Calculated properties

Q: What does HSE give for N-decorated O vacancy near the interface of amorphous HfO$_2$ on amorphous InGa$_3$Zn$_2$O$_8$ (d$_{int}$ = 1.4 Å (in a-InGa$_3$Zn$_2$O$_8$, from interface #1)) (remark: one site in one model; a metastable level; the glass itself may hold the carrier; the defect moves or rebonds away from this site; a nearby site is lower; a lower state of another sort isn't counted; includes a wider rearrangement of the stack; an unsure charge correction; this method missed its lab check)?
A: The thermodynamic transition level ε(+3/+2) relative to the valence band maximum of amorphous InGa$_3$Zn$_2$O$_8$ is 2.78 eV.